Simulation summary

Compound & Symmetry & System & lab value & Method & Remark & Result \\
\hline
a-InGaZnO (In:Ga:Zn = 2:1:1) & - & Zn atom (neighbours O at 1.88, 1.95, 1.97 and 2.00 Å; nearest metal In at 3.03 Å), undefected host, quenched structure no. 4 & - & r2SCAN ΔSCF & not checked against measurements; a learned potential made the glass & XPS chemical shift ΔEb of the Zn 2p level relative to its mean in the defect-free film -0.47 eV \\
amorphous In-Ga-Zn oxide (In:Ga:Zn = 3:1:1) & - & O atom (bonded to 2 In and 1 Ga; 3.46 Å from the defect) at an O vacancy (charge 0; the missing O was bonded to 3 In; nearest metals In at 1.9 Å, In at 1.9 Å, In at 2.0 Å, Ga at 3.5 Å and In at 3.8 Å) & - & LAK on r2SCAN geometries & such values missed their lab check; a learned potential made the glass & ¹⁷O C_Q 3.70 MHz \\
2H-molybdenum disulphide & #194 & N at the S position (N(S)), 2H polytype, at the measured lattice, charge 0, C3v symmetry, local vibrational mode: the highest of 3 & - & RPBE & - & harmonic frequency ω 576 cm-1 \\
gaseous GaMe2(NC4H8) & - & name: dimethyl(pyrrolidino)gallium & - & ωB97M-V//ωB97X-D3(BJ) & the ion is at best metastable & gallium 4p content of the orbital containing the added electron in the relaxed negative ion 46 %; gallium 4s content of the orbital containing the added electron in the relaxed negative ion 16 %; hydrogen 1s content of the orbital containing the added electron in the relaxed negative ion 8 %; nitrogen 2p content of the orbital containing the added electron in the relaxed negative ion 6 %; carbon 2p content of the orbital containing the added electron in the relaxed negative ion 6 %; contribution from outside the free atoms' occupied shells to the extra electron's orbital in the optimised anion 14 % \\
beta-brass (CuZn) & #221 & - & a = 2.95 Å (β' (β-brass), CsCl type, 298 K) & GGA-PBEsol & - & cell parameter a 2.9085 Å \\
Ga on S's site in free-standing monolayer GaS & - & - & - & dielectric-dependent range-separated hybrid r2SCAN & - & preferred charge state when the Fermi level lies at the middle of the band gap 0.00 e; maximum stable defect charge q_max 1 e; most negative thermodynamically stable charge -1 e \\
one arsenic atom incorporated on the tantalum sublattice of TaSi2 at 3.3 Å below the silicon-terminated (10-12) face & - & - & - & rev-vdW-DF2 & this method missed its lab check on pure metals; metastable, as a structure with a displaced host atom lies lower; reference state: metastable, as a structure with a displaced host atom lies lower & energy of the impurity at this site relative to the same kind of site 4.2 Å deep (negative means more stable here) -0.30 eV \\
amorphous SiO2 with 4.1 OH/nm² & - & reaction O-H* + Ta(NMe2)5 → O-Ta(NMe2)4* + HNMe2 (Ta(NMe2)5 = pentakis(dimethylamido)tantalum) at a full inhibitor layer of bis(dimethylamino)dimethylsilane (bound by SiMe2(NMe2)2 + H* → SiC4H12N* + C2H7N; 2.1 per nm²), surface cell area 1.45 nm² & - & optB88-vdW//r2SCAN+rVV10 & not checked against measurements; one patch of a glass that a learned potential made; the slab has a lower form & final-state energy with products adsorbed, relative to reactants at infinite separation -0.04 eV; overall reaction energy, separated reactants to separated products 0.60 eV \\